DFT results

Ga3AlAs4 [Amm2], +4.5% shear strain between [100] and [010] by GFN1-xTB (tight binding) → energy relative to the unstrained cell 3.010 meV/atom, shear stress 0.915 GPa
orthorhombic Pb8S3Se5 [Pmm2, no. 25] by MACE-MPA-0 (machine-learned potential) → energy relative to the Pm order -0.886 meV/atom
NiPt2 [Fm-3m] by r²SCAN → calculated band gap 0.00 eV
W2Se3Te, isolated sheet by PBE (remark: doubtful: the k-points may have missed a band edge, or a crossing of bands) → mean electron effective mass 0.40 electron masses
orthorhombic Ba2Ni4Ge5 [Cmcm, no. 63] by PBE → volume 18.9 Å³ per atom
monoclinic WPtS2Te2 [Cm, no. 8] by PBEsol → density 9.018 g/cm³, mean distance to the nearest neighbour 2.455 Å, lattice constant a 11.97 Å, lattice constant b 7.436 Å, lattice constant c 6.950 Å, β of the conventional cell 123.8 °
trigonal ScCu2GaO4 [P-3m1, no. 164], at 12 GPa by r²SCAN (remark: doubtful) → hole mass (harmonic mean over directions) 0.932 m_e
Nb2CAl [R-3m] by r²SCAN → density 6.308 g/cm³, mean distance to the nearest neighbour 2.360 Å, lattice constant a 3.115 Å, lattice constant c 21.13 Å, mean distance from the Al site to its 6 nearest neighbours 2.920 Å [observed: Nb2CAl (P63/mmc): density 6.34 g/cm³ (polycrystal)]
FeCoNi2 [Fm-3m] by EAM (force field) (remark: without LO-TO splitting) → highest zone-center phonon frequency 274 cm⁻¹
orthorhombic B5N2P3 [Imm2, no. 44], +1% biaxial strain in the (010) plane by PBE → longest distance from B to its first shell of neighbours 1.950 Å, strain normal to the (010) plane -0.266 %
orthorhombic La2CdSn [Amm2, no. 38] by RPBE → formation energy -0.53 eV per atom
germanium phosphide (GeP), isolated sheet, +2.4% biaxial strain in its plane by HSE06@PBE → calculated smallest direct gap 2.338 eV